Crystal  Space group  System  Method  Remark  Result
Si interstitial in a-Ta₄₀W₃₅Si₂₅  -  relaxed from the largest voids, mean over sites  PBEsol on r2SCAN geometries  the same calculation in r2SCAN missed its lab check; a learned potential made the glass; the glass settled further at some sites; single hops understate the barrier to diffusion  energy barrier of the most facile single hop 1.08 eV; solution energy at the transition state of the lowest-barrier hop (bulk Si reference) 0.95 eV
entrance-channel complex of gas-phase protonolysis, Nb(N(CH₃)₂)5 + HCOOH → Nb(N(CH₃)₂)4(HCOO) + HN(CH₃)₂  -  singlet  ωB97X-D3(BJ)  -  H-N bond distance (bond that forms during the reaction) 1.57 Å; H-N Mayer bond order (bond formed by the reaction) 0.19
t-Hf₀.₅Zr₀.₅O₂ (101) slab in vacuum (P42/nmc, 6 cation layers)  -  indexed on a 3.6 × 3.6 × 5.2 Å cell, Hf and Zr in alternate planes, bare, doped with 1 N for O and 1 F for O per 45 Å² cell, dopants in the outermost cation layer  LDA on r2SCAN+rVV10 geometries  not checked against measurements; the doped film is only metastable  N incorporation energy from HF and NH₃ with H₂O formed 0.942 eV per N; Δ(E_vac,near − E_vac,far) on doping (faces near to and far from the dopants) -0.20 eV
Ni3Si  Pm-3m  S trapped at a vacancy of Ni, S next to 11 Ni and 1 Si, one Si atom moved from its own site to a site of Ni  RPBE on rescaled r2SCAN geometries  not checked against measurements; the small cell strains the interstitial, raising its energy  binding energy E_b between the vacancy and the S interstitial (zero-point vibrations omitted, positive if binding is favourable) 2.96 eV; trapping energy of interstitial sulfur at the vacancy (positive if trapping is favourable, including r2SCAN zero-point energy) 2.99 eV
IrO2  P42/mnm  Mn on Ir's site, rich limits set by the pure elements or spontaneous vacancies, ignoring other compounds  PBEsol on r2SCAN geometries  not checked against measurements  defect formation energy of dissolved Mn, Ir-rich chemical potentials, bulk Mn reference -2.41 eV; defect formation energy of dissolved Mn, O-rich chemical potentials, bulk Mn reference -5.07 eV
(100) surface of Si₀.₅Ge₀.₅ in the 2×1 reconstruction with one H at each end of every dimer  -  etch step (*Ge)(*Si)(*SiH)Ge(OH) + H2O(g) + H2O(g) → (*Si)(*SiH)Ge(OH)2 + *GeH + H2O(g) (H2O breaking the Ge-Ge back bond, with a second H2O as the proton's relay), at the Ge that starts bonded to O at 1.81, Si at 2.40, Si at 2.47 and Ge at 2.45 Å, whose 2.45 Å bond breaks, 1.22 nm² cell  RPBE//r2SCAN+rVV10  r2SCAN+rVV10 missed its lab check on barriers; one random arrangement of the alloy  reaction barrier measured from the adsorbed initial state 2.09 eV; transition state energy E_TS referenced to the free reactants 1.98 eV; ΔE‡_rev (adsorbed products → TS) 1.00 eV
NiCp adsorbed on Si-terminated NiSi2(111) precovered with 15.6 Si per nm²  -  1.15 nm² cell  r2SCAN+rVV10//rev-vdW-DF2  the same calculation in rev-vdW-DF2 missed its lab check on clean surfaces  formation energy (reference species: Ni(s), CH₄(g), H₂(g)) 5.78 eV; shift in adsorption energy vs. the clean surface (positive if weaker) 0.51 eV
bromellite (beryllium oxide)  -  B-vacancy pair (B_Be–V_O), charge +1, atom: Be with 3 O at 1.61 to 1.63 Å, 1.7 Å from the defect  r2SCAN ΔSCF  such values missed their lab check, which had only other elements  Be 1s binding energy shift with respect to the pristine bulk 0.46 eV